* Au5Co [No. 65]: r2SCAN+rVV10 (remark: not the ground state) magnetic moment per atom 0.33 μB/atom
* Al3MnRh2 [No. 123]: LDA magnetic moment per atom 0.26 μB/atom
* FePd2Cu [P4/mmm], +0.75% uniaxial strain along [001]: PBEsol magnetic moment per atom 0.87 μB/atom
* CuNi3 [No. 139]: PBEsol magnetic moment per atom 0.38 μB/atom
* C38-type AlGeMn, +2% uniaxial strain along [001], other dimensions held: r2SCAN magnetic moment per atom 0.81 μB/atom [experiment: unstrained AlGeMn (Cu2Sb type, P4/nmm): saturation moment per atom = 0.567 μB]
* CoCuZnAl [Cmm2]: r2SCAN magnetic moment per atom 0.19 μB/atom
* Se2Te2VW [No. 187]: r2SCAN magnetic moment per atom 0.17 μB/atom
* Co4NbNi [No. 216], on the lattice of NbIrCo4: HSE06 magnetic moment per atom 1.13 μB/atom